Mg<sub>3</sub>Zn<sub>3</sub>Te<sub>5</sub>Se (space group Cm, #8) by rVV10 -> formation energy -0.57 eV/atom
MgScPtAu (space group F-43m) by r2SCAN -> formation energy -0.96 eV/atom
Ba<sub>2</sub>La<sub>2</sub>Cu<sub>2</sub>S<sub>4</sub>TeSe (space group Amm2, #38) by r2SCAN -> formation energy -1.88 eV/atom
TaVWSi<sub>6</sub> (space group Fmm2, #42) by HSE06 (remark: doubtful: it includes the strain energy of another functional's geometry) -> formation energy -0.41 eV/atom
ZnAsS (space group Pmn2<sub>1</sub>, #31) by SevenNet-l3i5 (machine-learned potential) -> formation energy -0.22 eV/atom
RbNbSe3 (space group Cmc21) by PBEsol -> formation energy -0.94 eV/atom
Zn<sub>2</sub>SeTe (space group P3m1, #156) by SG4 -> formation energy -0.46 eV/atom
KBaSrO6I (space group R3) by r2SCAN -> formation energy -1.84 eV/atom